Simulation summary

1. hexagonal EuBe3O4 (P-62c): r2SCAN average QTAIM atomic volume of Eu 18.7 Å3, average QTAIM atomic volume of Be 1.4 Å3, average QTAIM atomic volume of O 14.4 Å3
2. tetragonal Mg4Ag4Zn3 (I4/mmm): r2SCAN ρ × λ (worst axis) 15.0 ×10⁻¹⁶ Ω m²
3. Sr3Ti2VO9 (C2/m): r²SCAN+U number of 3d electrons per titanium atom in filled states 1.9, centroid of the occupied Ti 3d PDOS (E_VBM = 0) -4.45 eV, number of 3d electrons per vanadium atom in filled states 2.9, centroid of the occupied V 3d PDOS (E_VBM = 0) -3.78 eV, number of 2p electrons per oxygen atom in filled states 5.1, centroid of the occupied O 2p PDOS (E_VBM = 0) -3.44 eV
4. tetragonal ZrRu3Al2 (P4/mmm): r2SCAN absorption cross section per unit volume of a small sphere in water from 400 to 700 nm 11 μm²/μm³, absorption cross section per unit volume of a small sphere in water from 700 to 1350 nm 10 μm²/μm³
5. Li2NiPdH6 (Fm-3m): r2SCAN lightness (L*) 84, CIELAB a* -10, b* (CIELAB color) -8, colour coordinate C* (CIELAB) 13
6. monoclinic BaSb2B4O12 (C2/c): r2SCAN average QTAIM atomic volume of Ba 25.0 Å3, average QTAIM atomic volume of Sb 8.6 Å3, average QTAIM atomic volume of B 1.5 Å3, average QTAIM atomic volume of O 14.7 Å3
7. monoclinic RaBe(PO4)F (Cc): r2SCAN mean atomic volume 13.0 Å^3/atom
8. MnTi3Sb2(PO4)6 (P1): r²SCAN+U number of 5p electrons per antimony atom in filled states 1.3, centroid of the occupied Sb 5p PDOS (E_VBM = 0) -6.56 eV, number of 3p electrons per phosphorus atom in filled states 1.0, centroid of the occupied P 3p PDOS (E_VBM = 0) -7.55 eV, number of 2p electrons per oxygen atom in filled states 4.9, centroid of the occupied O 2p PDOS (E_VBM = 0) -5.47 eV
9. tetragonal BaAuSb (I4_1md): r²SCAN+rVV10 reflectance at a wavelength of 450 nm 37 %, reflectance at a wavelength of 550 nm 48 %, reflectance at a wavelength of 633 nm 54 %, reflectance at a wavelength of 650 nm 54 %
10. monoclinic Ti3Nb2Si4 (P2_1/c): r2SCAN formation energy -0.82 eV atom⁻¹
11. tetragonal VCuAl2 (P4/mmm): r2SCAN average QTAIM atomic volume of V 13.3 Å3, average QTAIM atomic volume of Cu 17.5 Å3, average QTAIM atomic volume of Al 11.8 Å3
12. K4CeAc3O8 (R-3m): r²SCAN+U shifted to the HSE06 gap no(589 nm) 1.87, index of refraction along c at a wavelength of 589 nm 1.78
13. monoclinic Ca2Mg6Zn (C2/m): r2SCAN width of the hyperbolic frequency range 0.00 eV, ⟨ε2^inter⟩ (800–2500 nm) 55
14. monoclinic C13H11N3O7 (P2_1): r²SCAN+rVV10 mean atomic volume 9.5 Å^3/atom
15. monoclinic Mg3Ga4Al7 (C2/m): r2SCAN lightness (L*) 89, CIELAB a* -2, b* (CIELAB color) -4, colour coordinate C* (CIELAB) 5
16. Zr3NbSn2C2 (P3m1): r2SCAN reflectance at a wavelength of 450 nm 48 %, reflectance at a wavelength of 550 nm 47 %, reflectance at a wavelength of 633 nm 46 %, reflectance at a wavelength of 650 nm 47 %